Relaxed structures from a DFT study of NF3 adsorbed on fluorinated bixbyite Y2O3(111), with 3.1 bridging F per nm²

They can include metastable forms and reference structures, such as a clean host or a free molecule. Learned potentials proposed many of the starting structures, and made any amorphous part.

A slab (F15NO66Y48), relaxed in r2SCAN+rVV10 with the first 43 atoms held:
130
Lattice="14.9658 0 0 -7.4829 12.9608 0 0 0 26" pbc="T T F"
F 4.047 0.017 5.001
F 12.923 3.493 5
F 5.474 9.456 5.006
F 0.049 6.609 5.212
F -1.782 9.61 5.212
F 1.732 9.696 5.212
O 3.622 6.319 5.573
O -3.82 6.661 5.574
O 0.197 12.935 5.573
O 10.936 0.109 5.799
O 9.258 3.16 5.781
O 2.113 3.43 5.799
O 5.593 3.358 5.781
O 7.597 6.435 5.781
O 9.4 9.412 5.8
Y -1.974 5.538 6.064
Y 3.67 8.479 6.064
Y -1.698 11.896 6.064
Y 3.773 2.04 6.223
Y 7.346 2.067 6.154
Y 11.31 2.242 6.223
Y 9.499 5.325 6.154
Y 5.602 5.561 6.154
Y 7.366 8.671 6.223
Y 0 8.637 6.348
Y 1.764 5.469 6.401
Y -3.626 8.694 6.401
Y 1.86 11.75 6.401
Y 0.272 2.369 6.498
Y -5.563 11.536 6.499
Y 5.291 12.004 6.497
O 1.866 0.789 6.745
O 13.347 1.215 6.743
O 7.237 10.947 6.746
O 5.519 0.789 7.097
O 11.52 4.381 7.097
O -0.263 4.499 7.071
O 5.409 7.783 7.095
O 3.713 10.479 7.072
O -3.451 10.934 7.072
O -1.658 7.551 7.281
O 1.77 7.746 7.28
O -0.112 10.617 7.281
O 7.582 2.318 8.3
O 5.699 5.234 8.3
O 9.165 5.406 8.3
O 11.039 1.946 8.46
O 3.651 2.424 8.461
O 7.757 8.583 8.461
O 2.038 5.15 8.616
O -4.042 8.617 8.617
O 2.002 12.148 8.617
O 0.25 2.141 8.718
O -5.749 11.669 8.719
O 5.5 12.101 8.718
Y 2.118 0.931 9.098
Y 13.098 1.363 9.096
Y 7.234 10.657 9.097
Y 5.634 1.337 9.187
Y 10.989 4.207 9.187
Y 5.822 7.41 9.187
Y 0.004 4.321 9.298
Y 7.482 4.319 9.347
Y -3.738 10.792 9.299
Y 3.734 10.799 9.3
Y 9.146 1.226 9.456
Y 3.972 4.424 9.458
Y 1.871 7.28 9.51
Y 9.329 7.305 9.459
Y -2.115 7.693 9.508
Y 0.24 10.941 9.509
O -0.239 6.486 9.879
O 1.981 9.505 9.882
O -1.742 9.919 9.877
O 4.032 0.011 9.997
O 12.938 3.479 9.994
O 5.48 9.462 9.996
O 7.208 0.061 10.172
O 11.304 6.209 10.17
O 3.929 6.685 10.174
O 5.79 3.225 10.375
O 9.276 3.4 10.375
O 7.381 6.333 10.376
O 13.192 0.875 11.329
O 1.651 1.093 11.331
O 7.612 10.98 11.331
O 9.558 0.852 11.547
O 0.273 4.136 11.521
O 3.443 4.254 11.549
O -4.033 10.652 11.52
O 3.76 11.124 11.523
O 9.45 7.849 11.553
O 1.624 7.442 11.839
O -1.857 7.82 11.82
O 0.222 10.654 11.826
Y -0.244 6.256 12.115
Y 2.178 9.62 12.118
Y -1.939 10.03 12.112
Y -1.758 3.16 12.2
Y 5.621 9.853 12.203
Y -3.859 12.896 12.203
Y -7.482 12.957 12.257
Y 3.643 6.402 12.403
Y -3.759 6.596 12.396
Y 0.113 12.915 12.398
Y 11.308 0.151 12.548
Y 1.962 3.087 12.549
Y 9.363 3.066 12.524
Y 5.458 3.317 12.525
Y 7.625 6.573 12.526
Y 9.181 9.716 12.549
O -2.094 5.202 12.814
O 4.018 8.544 12.816
O -1.926 12.157 12.828
O 7.362 2.19 12.887
O 9.384 5.278 12.888
O 5.698 5.487 12.889
O 3.809 1.963 13.059
O 11.359 2.31 13.058
O 7.286 8.68 13.062
F -0.054 2.028 13.401
F 5.75 11.895 13.401
F -5.693 11.988 13.402
F 1.95 5.183 13.583
F -3.934 8.685 13.581
F 2.011 12.06 13.585
N -0.527 8.979 14.509
F -0.488 7.588 14.599
F 0.829 9.292 14.601
F -0.984 9.331 15.729

A slab (F15NO66Y48), relaxed in r2SCAN+rVV10 with the first 43 atoms held:
130
Lattice="14.9658 0 0 -7.4829 12.9608 0 0 0 26" pbc="T T F"
F 4.047 0.017 5.001
F 12.923 3.493 5
F 5.474 9.456 5.006
F 0.049 6.609 5.212
F -1.782 9.61 5.212
F 1.732 9.696 5.212
O 3.622 6.319 5.573
O -3.82 6.661 5.574
O 0.197 12.935 5.573
O 10.936 0.109 5.799
O 9.258 3.16 5.781
O 2.113 3.43 5.799
O 5.593 3.358 5.781
O 7.597 6.435 5.781
O 9.4 9.412 5.8
Y -1.974 5.538 6.064
Y 3.67 8.479 6.064
Y -1.698 11.896 6.064
Y 3.773 2.04 6.223
Y 7.346 2.067 6.154
Y 11.31 2.242 6.223
Y 9.499 5.325 6.154
Y 5.602 5.561 6.154
Y 7.366 8.671 6.223
Y 0 8.637 6.348
Y 1.764 5.469 6.401
Y -3.626 8.694 6.401
Y 1.86 11.75 6.401
Y 0.272 2.369 6.498
Y -5.563 11.536 6.499
Y 5.291 12.004 6.497
O 1.866 0.789 6.745
O 13.347 1.215 6.743
O 7.237 10.947 6.746
O 5.519 0.789 7.097
O 11.52 4.381 7.097
O -0.263 4.499 7.071
O 5.409 7.783 7.095
O 3.713 10.479 7.072
O -3.451 10.934 7.072
O -1.658 7.551 7.281
O 1.77 7.746 7.28
O -0.112 10.617 7.281
O 7.581 2.319 8.299
O 5.697 5.233 8.3
O 9.165 5.405 8.299
O 11.04 1.947 8.46
O 3.65 2.423 8.462
O 7.757 8.583 8.46
O 2.038 5.15 8.616
O -4.04 8.617 8.618
O 2.004 12.15 8.616
O 0.25 2.141 8.718
O -5.748 11.667 8.72
O 5.5 12.101 8.719
Y 2.118 0.93 9.098
Y 13.097 1.363 9.096
Y 7.234 10.657 9.098
Y 5.633 1.337 9.188
Y 10.99 4.209 9.187
Y 5.823 7.41 9.187
Y 0.003 4.321 9.296
Y 7.482 4.319 9.347
Y -3.738 10.79 9.303
Y 3.735 10.799 9.3
Y 9.147 1.228 9.455
Y 3.971 4.424 9.459
Y 1.872 7.28 9.509
Y 9.329 7.305 9.456
Y -2.114 7.694 9.511
Y 0.243 10.947 9.506
O -0.24 6.488 9.874
O 1.982 9.505 9.882
O -1.737 9.919 9.882
O 4.031 0.009 9.997
O 12.938 3.479 9.995
O 5.479 9.461 9.996
O 7.211 0.067 10.168
O 11.308 6.21 10.172
O 3.929 6.684 10.173
O 5.788 3.226 10.376
O 9.276 3.401 10.374
O 7.379 6.331 10.375
O 13.192 0.875 11.33
O 1.65 1.092 11.33
O 7.61 10.979 11.33
O 9.56 0.855 11.546
O 0.272 4.13 11.517
O 9.445 7.847 11.546
O -4.022 10.643 11.53
O 3.758 11.123 11.523
O 3.441 4.255 11.552
O 1.627 7.441 11.837
O -1.857 7.825 11.841
O 0.231 10.671 11.815
Y -0.241 6.249 12.109
Y 2.174 9.621 12.116
Y -1.918 10.039 12.112
Y -1.758 3.159 12.201
Y 5.619 9.852 12.203
Y -3.859 12.893 12.204
Y 7.484 12.955 12.257
Y 3.643 6.404 12.4
Y -3.763 6.597 12.402
Y 0.116 12.922 12.397
Y 11.308 0.15 12.549
Y 1.96 3.083 12.547
Y 9.365 3.068 12.524
Y 5.457 3.317 12.526
Y 7.625 6.572 12.525
Y 9.181 9.709 12.552
O -2.09 5.202 12.822
O 4.013 8.545 12.818
O -1.921 12.166 12.816
O 7.364 2.196 12.887
O 9.384 5.278 12.889
O 5.696 5.487 12.889
O 3.807 1.963 13.058
O 11.36 2.309 13.061
O 7.281 8.677 13.059
F -0.054 2.028 13.402
F 5.749 11.893 13.401
F -5.694 11.986 13.401
F 1.931 5.188 13.582
F -3.994 8.645 13.607
F 2.013 12.057 13.582
F -0.063 8.977 14.249
N -0.242 7.6 14.566
F -1.392 7.631 15.283
F 0.711 7.411 15.511

A slab (F15NO66Y48), relaxed in r2SCAN+rVV10 with the first 43 atoms held:
130
Lattice="14.9658 0 0 -7.4829 12.9608 0 0 0 26" pbc="T T F"
F 4.047 0.017 5.001
F 12.923 3.493 5
F 5.474 9.456 5.006
F 0.049 6.609 5.212
F -1.782 9.61 5.212
F 1.732 9.696 5.212
O 3.622 6.319 5.573
O -3.82 6.661 5.574
O 0.197 12.935 5.573
O 10.936 0.109 5.799
O 9.258 3.16 5.781
O 2.113 3.43 5.799
O 5.593 3.358 5.781
O 7.597 6.435 5.781
O 9.4 9.412 5.8
Y -1.974 5.538 6.064
Y 3.67 8.479 6.064
Y -1.698 11.896 6.064
Y 3.773 2.04 6.223
Y 7.346 2.067 6.154
Y 11.31 2.242 6.223
Y 9.499 5.325 6.154
Y 5.602 5.561 6.154
Y 7.366 8.671 6.223
Y 0 8.637 6.348
Y 1.764 5.469 6.401
Y -3.626 8.694 6.401
Y 1.86 11.75 6.401
Y 0.272 2.369 6.498
Y -5.563 11.536 6.499
Y 5.291 12.004 6.497
O 1.866 0.789 6.745
O 13.347 1.215 6.743
O 7.237 10.947 6.746
O 5.519 0.789 7.097
O 11.52 4.381 7.097
O -0.263 4.499 7.071
O 5.409 7.783 7.095
O 3.713 10.479 7.072
O -3.451 10.934 7.072
O -1.658 7.551 7.281
O 1.77 7.746 7.28
O -0.112 10.617 7.281
O 7.583 2.314 8.3
O 5.7 5.231 8.299
O 9.164 5.402 8.299
O 11.04 1.945 8.462
O 3.652 2.422 8.461
O 7.757 8.583 8.46
O 2.037 5.15 8.617
O -4.043 8.618 8.616
O 2.001 12.147 8.617
O 0.25 2.144 8.719
O -5.75 11.669 8.72
O 5.5 12.102 8.718
Y 2.118 0.932 9.098
Y 13.099 1.364 9.097
Y 7.234 10.657 9.097
Y 5.635 1.333 9.188
Y 10.989 4.206 9.187
Y 5.823 7.409 9.186
Y 0.005 4.324 9.302
Y 7.482 4.316 9.347
Y -3.739 10.792 9.3
Y 3.736 10.799 9.296
Y 9.147 1.223 9.459
Y 3.973 4.422 9.456
Y 1.874 7.278 9.511
Y 9.326 7.303 9.455
Y -2.122 7.694 9.506
Y 0.239 10.937 9.509
O -0.241 6.492 9.881
O 1.981 9.505 9.875
O -1.743 9.92 9.883
O 4.03 0.011 9.996
O 12.94 3.482 9.996
O 5.481 9.46 9.995
O 7.21 0.056 10.175
O 11.3 6.207 10.168
O 3.932 6.684 10.172
O 5.791 3.222 10.375
O 9.276 3.396 10.376
O 7.38 6.329 10.374
O 13.192 0.878 11.33
O 1.65 1.096 11.33
O 7.609 10.982 11.33
O 0.274 4.152 11.529
O 3.445 4.252 11.545
O 9.443 7.848 11.546
O -4.032 10.65 11.522
O 3.767 11.127 11.517
O 9.557 0.848 11.553
O 1.633 7.434 11.839
O -1.876 7.821 11.815
O 0.222 10.643 11.839
Y -0.254 6.276 12.112
Y 2.189 9.623 12.111
Y -1.941 10.028 12.117
Y -1.756 3.167 12.203
Y 5.623 9.854 12.202
Y -3.862 12.897 12.203
Y 0.002 -0.001 12.257
Y 3.649 6.399 12.402
Y -3.768 6.596 12.397
Y 0.113 12.909 12.401
Y 11.312 0.151 12.548
Y 9.362 3.063 12.526
Y 5.46 3.313 12.525
Y 7.624 6.572 12.524
Y 9.179 9.714 12.549
Y 1.965 3.092 12.552
O -2.095 5.209 12.815
O 4.02 8.545 12.823
O -1.927 12.16 12.818
O 7.363 2.185 12.89
O 9.379 5.275 12.887
O 5.701 5.483 12.889
O 3.808 1.963 13.059
O 11.36 2.311 13.058
O 7.283 8.679 13.061
F -0.054 2.033 13.4
F 5.751 11.895 13.402
F -5.695 11.989 13.401
F 1.992 5.175 13.606
F -3.965 8.673 13.58
F 2.021 12.033 13.582
F -0.243 8.363 14.258
N 1.037 8.904 14.567
F 1.603 7.89 15.266
F 0.726 9.809 15.528

A slab (F15NO66Y48), relaxed in r2SCAN+rVV10 with the first 43 atoms held:
130
Lattice="14.9658 0 0 -7.4829 12.9608 0 0 0 26" pbc="T T F"
F 4.047 0.017 5.001
F 12.923 3.493 5
F 5.474 9.456 5.006
F 0.049 6.609 5.212
F -1.782 9.61 5.212
F 1.732 9.696 5.212
O 3.622 6.319 5.573
O -3.82 6.661 5.574
O 0.197 12.935 5.573
O 10.936 0.109 5.799
O 9.258 3.16 5.781
O 2.113 3.43 5.799
O 5.593 3.358 5.781
O 7.597 6.435 5.781
O 9.4 9.412 5.8
Y -1.974 5.538 6.064
Y 3.67 8.479 6.064
Y -1.698 11.896 6.064
Y 3.773 2.04 6.223
Y 7.346 2.067 6.154
Y 11.31 2.242 6.223
Y 9.499 5.325 6.154
Y 5.602 5.561 6.154
Y 7.366 8.671 6.223
Y 0 8.637 6.348
Y 1.764 5.469 6.401
Y -3.626 8.694 6.401
Y 1.86 11.75 6.401
Y 0.272 2.369 6.498
Y -5.563 11.536 6.499
Y 5.291 12.004 6.497
O 1.866 0.789 6.745
O 13.347 1.215 6.743
O 7.237 10.947 6.746
O 5.519 0.789 7.097
O 11.52 4.381 7.097
O -0.263 4.499 7.071
O 5.409 7.783 7.095
O 3.713 10.479 7.072
O -3.451 10.934 7.072
O -1.658 7.551 7.281
O 1.77 7.746 7.28
O -0.112 10.617 7.281
O 7.58 2.317 8.299
O 5.696 5.232 8.299
O 9.163 5.401 8.297
O 11.041 1.947 8.46
O 3.65 2.42 8.461
O 7.754 8.583 8.458
O 2.034 5.15 8.617
O -4.043 8.619 8.616
O 2.005 12.149 8.615
O 0.25 2.143 8.719
O -5.748 11.667 8.721
O 5.5 12.102 8.718
Y 2.118 0.93 9.098
Y 13.098 1.363 9.097
Y 7.234 10.657 9.098
Y 5.635 1.332 9.188
Y 10.99 4.211 9.188
Y 5.818 7.41 9.187
Y 0.002 4.321 9.3
Y 7.48 4.317 9.346
Y -3.739 10.788 9.304
Y 3.737 10.801 9.299
Y 9.324 7.304 9.45
Y 9.148 1.228 9.453
Y 3.971 4.421 9.455
Y 1.87 7.276 9.509
Y -2.123 7.698 9.509
Y 0.248 10.945 9.503
O -0.248 6.491 9.884
O 1.985 9.501 9.88
O -1.732 9.922 9.868
O 4.03 0.005 9.998
O 12.94 3.481 9.995
O 5.478 9.462 9.994
O 7.214 0.061 10.169
O 11.303 6.213 10.169
O 3.924 6.682 10.172
O 5.79 3.221 10.374
O 9.276 3.401 10.372
O 7.374 6.329 10.371
O 13.193 0.878 11.329
O 1.65 1.092 11.33
O 7.606 10.982 11.329
O 9.564 0.859 11.541
O 0.272 4.147 11.527
O 3.444 4.247 11.543
O 9.435 7.85 11.533
O -4.018 10.636 11.54
O 3.756 11.125 11.524
O 1.619 7.436 11.845
O -1.874 7.838 11.844
O 0.243 10.663 11.829
Y -0.263 6.267 12.109
Y 2.186 9.611 12.107
Y -1.903 10.054 12.104
Y -1.758 3.164 12.202
Y 5.619 9.855 12.201
Y -3.863 12.894 12.203
Y 7.483 12.958 12.258
Y 3.644 6.394 12.404
Y -3.78 6.599 12.406
Y 0.125 12.927 12.4
Y 9.366 3.07 12.522
Y 5.457 3.312 12.524
Y 7.618 6.572 12.521
Y 11.309 0.155 12.55
Y 1.963 3.088 12.551
Y 9.172 9.704 12.552
O -2.105 5.207 12.807
O 4.02 8.537 12.806
O -1.918 12.183 12.814
O 7.367 2.196 12.888
O 9.374 5.278 12.884
O 5.695 5.481 12.887
O 3.805 1.96 13.062
O 11.36 2.314 13.06
O 7.274 8.676 13.057
F -0.054 2.031 13.4
F 5.749 11.896 13.401
F -5.694 11.985 13.404
F 1.989 5.165 13.601
F 2.014 12.095 13.598
F -4.097 8.589 13.66
F -1.449 9.618 14.627
N -2.48 10.359 15.332
F -1.723 11.258 16.012
F -2.813 9.465 16.298

A slab (F15NO66Y48), relaxed in r2SCAN+rVV10 with the first 43 atoms held:
130
Lattice="14.9658 0 0 -7.4829 12.9608 0 0 0 26" pbc="T T F"
F 4.047 0.017 5.001
F 12.923 3.493 5
F 5.474 9.456 5.006
F 0.049 6.609 5.212
F -1.782 9.61 5.212
F 1.732 9.696 5.212
O 3.622 6.319 5.573
O -3.82 6.661 5.574
O 0.197 12.935 5.573
O 10.936 0.109 5.799
O 9.258 3.16 5.781
O 2.113 3.43 5.799
O 5.593 3.358 5.781
O 7.597 6.435 5.781
O 9.4 9.412 5.8
Y -1.974 5.538 6.064
Y 3.67 8.479 6.064
Y -1.698 11.896 6.064
Y 3.773 2.04 6.223
Y 7.346 2.067 6.154
Y 11.31 2.242 6.223
Y 9.499 5.325 6.154
Y 5.602 5.561 6.154
Y 7.366 8.671 6.223
Y 0 8.637 6.348
Y 1.764 5.469 6.401
Y -3.626 8.694 6.401
Y 1.86 11.75 6.401
Y 0.272 2.369 6.498
Y -5.563 11.536 6.499
Y 5.291 12.004 6.497
O 1.866 0.789 6.745
O 13.347 1.215 6.743
O 7.237 10.947 6.746
O 5.519 0.789 7.097
O 11.52 4.381 7.097
O -0.263 4.499 7.071
O 5.409 7.783 7.095
O 3.713 10.479 7.072
O -3.451 10.934 7.072
O -1.658 7.551 7.281
O 1.77 7.746 7.28
O -0.112 10.617 7.281
O 7.57 2.312 8.294
O 5.711 5.241 8.305
O 9.173 5.412 8.311
O 11.037 1.944 8.457
O 3.651 2.433 8.459
O 7.772 8.575 8.472
O 2.04 5.148 8.616
O -4.036 8.625 8.611
O 2.001 12.131 8.61
O 0.241 2.143 8.718
O -5.757 11.68 8.714
O 5.503 12.103 8.721
Y 2.114 0.94 9.093
Y 13.089 1.365 9.098
Y 7.238 10.656 9.097
Y 5.631 1.343 9.19
Y 10.979 4.219 9.202
Y 5.861 7.401 9.201
Y -0.003 4.324 9.294
Y 7.483 4.32 9.348
Y -3.744 10.801 9.29
Y 3.736 10.792 9.29
Y 9.134 1.205 9.431
Y 3.975 4.432 9.463
Y 1.887 7.284 9.504
Y 9.36 7.304 9.487
Y -2.078 7.706 9.486
Y 0.228 10.92 9.504
O -0.21 6.482 9.88
O 1.981 9.51 9.88
O -1.763 9.928 9.88
O 4.022 0.033 9.993
O 12.921 3.482 10.007
O 5.484 9.456 9.986
O 7.199 0.032 10.148
O -3.596 6.247 10.146
O 3.945 6.695 10.164
O 9.244 3.328 10.333
O 5.781 3.242 10.38
O 7.43 6.317 10.437
O 13.167 0.89 11.345
O 1.635 1.106 11.331
O 7.608 10.982 11.34
O 9.543 0.827 11.547
O 0.244 4.117 11.513
O -4.091 10.697 11.483
O 3.768 11.131 11.505
O 3.427 4.274 11.558
O 9.521 7.866 11.578
O 1.644 7.461 11.824
O -1.772 7.824 11.817
O 0.193 10.616 11.835
Y -0.177 6.237 12.124
Y 2.173 9.64 12.115
Y -2.001 10.037 12.126
Y -1.796 3.184 12.21
F 9.752 5.137 12.21
Y 5.62 9.842 12.186
Y -3.88 12.918 12.194
Y 14.954 0.005 12.257
Y 3.659 6.434 12.386
Y -3.622 6.739 12.404
Y 0.073 12.851 12.376
Y 11.309 0.133 12.545
Y 9.279 2.928 12.468
Y 1.945 3.095 12.542
Y 5.457 3.345 12.534
Y 7.695 6.541 12.627
Y 9.184 9.725 12.555
O 7.277 2.071 12.788
O 5.689 5.549 12.84
O 4.005 8.571 12.83
O -1.964 12.147 12.816
O -2.069 5.235 12.879
O 7.272 8.634 12.998
O 3.796 1.99 13.06
O 11.3 2.313 13.084
F -0.084 2.039 13.403
F 5.743 11.89 13.402
F -5.713 12.004 13.412
F 1.842 5.227 13.535
F -3.686 8.931 13.467
F 2.021 11.986 13.552
F 8.139 4.481 13.971
F 9.585 6.836 14.135
O 10.288 4.734 15.333
N 9.342 5.302 15.335

A slab (F15NO66Y48), relaxed in r2SCAN+rVV10 with the first 43 atoms held:
130
Lattice="14.9658 0 0 -7.4829 12.9608 0 0 0 26" pbc="T T F"
F 4.047 0.017 5.001
F 12.923 3.493 5
F 5.474 9.456 5.006
F 0.049 6.609 5.212
F -1.782 9.61 5.212
F 1.732 9.696 5.212
O 3.622 6.319 5.573
O -3.82 6.661 5.574
O 0.197 12.935 5.573
O 10.936 0.109 5.799
O 9.258 3.16 5.781
O 2.113 3.43 5.799
O 5.593 3.358 5.781
O 7.597 6.435 5.781
O 9.4 9.412 5.8
Y -1.974 5.538 6.064
Y 3.67 8.479 6.064
Y -1.698 11.896 6.064
Y 3.773 2.04 6.223
Y 7.346 2.067 6.154
Y 11.31 2.242 6.223
Y 9.499 5.325 6.154
Y 5.602 5.561 6.154
Y 7.366 8.671 6.223
Y 0 8.637 6.348
Y 1.764 5.469 6.401
Y -3.626 8.694 6.401
Y 1.86 11.75 6.401
Y 0.272 2.369 6.498
Y -5.563 11.536 6.499
Y 5.291 12.004 6.497
O 1.866 0.789 6.745
O 13.347 1.215 6.743
O 7.237 10.947 6.746
O 5.519 0.789 7.097
O 11.52 4.381 7.097
O -0.263 4.499 7.071
O 5.409 7.783 7.095
O 3.713 10.479 7.072
O -3.451 10.934 7.072
O -1.658 7.551 7.281
O 1.77 7.746 7.28
O -0.112 10.617 7.281
O 7.59 2.338 8.333
O 5.739 5.231 8.323
O 9.159 5.388 8.347
O 11.053 1.937 8.448
O 3.637 2.419 8.452
O 7.768 8.595 8.455
O 2.045 5.159 8.598
O -4.045 8.601 8.614
O 1.995 12.14 8.605
O 0.246 2.135 8.719
O -5.753 11.668 8.714
O 5.505 12.108 8.721
Y 2.118 0.929 9.098
Y 13.088 1.352 9.102
Y 7.232 10.659 9.089
Y 5.646 1.324 9.2
Y 10.987 4.195 9.194
Y 5.81 7.418 9.179
Y 0.033 4.332 9.255
Y -3.744 10.791 9.288
Y 3.727 10.81 9.293
Y 9.156 1.205 9.442
Y 3.981 4.425 9.439
Y 7.499 4.312 9.526
Y 1.88 7.297 9.5
Y 9.321 7.307 9.475
Y -2.102 7.683 9.484
Y 0.218 10.926 9.512
O -0.225 6.479 9.877
O 1.985 9.519 9.867
O -1.772 9.887 9.867
O 4.028 0.006 10.002
O -1.995 3.49 9.954
O 5.471 9.475 9.982
O 7.216 0.026 10.195
O 11.318 6.211 10.196
O 3.919 6.694 10.163
O 5.711 3.209 10.343
O 9.386 3.308 10.434
O 7.367 6.439 10.384
O 1.624 1.085 11.334
O 7.594 10.987 11.332
O 13.121 0.936 11.413
O 9.59 0.796 11.536
O 0.305 4.118 11.476
O -4.082 10.644 11.487
O 3.781 11.161 11.508
O 3.441 4.28 11.551
O 9.464 7.78 11.617
O 1.606 7.463 11.821
O -1.811 7.789 11.838
O 0.147 10.568 11.797
F 7.588 4.337 11.968
Y -1.596 3.181 12.088
Y -0.183 6.24 12.113
Y 2.163 9.63 12.118
Y -1.999 9.997 12.117
Y 5.606 9.854 12.183
Y -3.859 12.898 12.206
Y 7.448 12.957 12.271
Y 3.604 6.432 12.405
Y -3.642 6.668 12.383
Y 1.994 3.07 12.546
Y 5.46 3.39 12.495
Y 7.534 6.564 12.537
Y 9.162 9.711 12.531
Y 0.084 12.774 12.481
Y 9.09 2.771 12.587
Y 3.674 12.955 12.718
O 7.141 1.939 12.82
O -2.081 5.162 12.779
O 4 8.569 12.79
O -1.967 12.077 12.859
O 3.816 1.972 13.032
O 5.565 5.613 13.009
O 7.263 8.672 13.037
F 9.517 5.464 13.204
O 11.515 2.439 13.275
F -0.009 2.046 13.396
F 5.718 11.88 13.427
F -5.715 11.978 13.394
F 1.804 5.219 13.517
F -3.831 8.766 13.512
F 2.048 11.483 13.488
F 9.494 0.989 14.041
N 10.947 3.134 14.322
O 11.664 3.361 15.227
